indium(III) phosphide (InP), palladium interstitial migration, path: the lowest for long-range travel, charge 0 | r²SCAN (remark: this method missed its lab check) | volume of migration, defined as +∂E_m/∂p 0.5 Å³ | strain derivative of the migration barrier for biaxial strain in the (001) plane (tensile positive), minimum over orientations -4 meV/% | strain derivative of the migration barrier for biaxial strain in the (001) plane (tensile positive), maximum over orientations -1 meV/% | minimum strain derivative of the migration barrier over orientations, uniaxial stress along [110] (tensile strain positive) -22 meV/% | max. dE_m/dε over orientations (uniaxial stress ∥ [110], tensile ε > 0) 18 meV/%